{"compound": "H-covered Ge(100)-p(2×1) with all dimers doubly occupied (one H per dimer Ge)", "system": "surface Ge atom (bonded to 3 Ge, and to Al of the adsorbate; 0.1 Å above the adsorbate-free surface's top heavy atom) beside the adsorbed product of the step Ge-H* + AlMe2(OiPr) → Ge-AlMe(OiPr)* + CH4, adsorbed at a surface density of 0.78 × 10¹⁴ per cm²", "method": "r2SCAN ΔSCF on r2SCAN+rVV10 geometries", "remark": "its lab check passed, but had no case like this; a 3p hole stands in for the 3d one; the product may have lower forms", "Ge 3d5/2 core ionization energy (relative to the vacuum level of the surface with no adsorbate, calibrated using one experimental peak) [eV]": 33.45, "E_B(Ge 3d5/2) − E_B(substrate Ge 3d5/2) [eV]": -0.21, "Ge 3d5/2 CLS in the initial-state approximation, relative to the substrate peak [eV]": -0.28, "relaxation contribution to the Ge 3d5/2 chemical shift with respect to the substrate peak [eV]": 0.07}